First-principles data

Bi$_4$MgO$_8$ (space group P$\bar{1}$), (001) biaxial strain, ε = +2%
functional: LDA
strain-induced change in total energy: 6.351 meV atom⁻¹
mean biaxial stress (tension positive): 3.567 GPa

ScAcTeO$_6$ (space group P312), under uniaxial strain of +1% in the [0001] direction
functional: MACE-MPA-0+D3(BJ) (machine-learned potential)
strain-induced change in total energy: 0.535 meV atom⁻¹
axial stress under uniaxial loading (tensile positive): 1.169 GPa

GaAl2As3 (space group P3m1), +1.6% biaxial strain in the (11-20) plane
functional: GGA-PBEsol
strain-induced change in total energy: 5.280 meV atom⁻¹
mean biaxial stress (tension positive): 2.305 GPa

SnSrK$_2$S$_4$ (space group I$\bar{4}$2m), (001) biaxial strain, ε = -3%
functional: GGA-PBEsol
strain-induced change in total energy: 8.205 meV atom⁻¹
mean biaxial stress (tension positive): -1.805 GPa

zinc tin antimonide (ZnSnSb$_2$) (space group I$\bar{4}$2d), +3.6% biaxial (001) strain at constant perpendicular cell length
functional: HSE06
strain-induced change in total energy: 26.03 meV atom⁻¹
mean biaxial stress (tension positive): 3.160 GPa

ordered Ga$_{0.5}$Al$_{0.5}$P (space group P$\bar{4}$m2), applied [100]–[001] shear of +4.5%
functional: LDA
strain-induced change in total energy: 8.188 meV atom⁻¹
shear stress τ: 2.929 GPa

Al$_2$GaN$_3$ (space group Imm2), under uniaxial strain of +0.75% in the [001] direction
functional: GGA-PBEsol
strain-induced change in total energy: 0.319 meV atom⁻¹
axial stress under uniaxial loading (tensile positive): 1.324 GPa

SnSi$_5$ (space group Imm2), under uniaxial strain of -4.5% in the [001] direction
functional: PET-OMAD-S (machine-learned potential)
strain-induced change in total energy: 10.02 meV atom⁻¹
axial stress under uniaxial loading (tensile positive): -2.982 GPa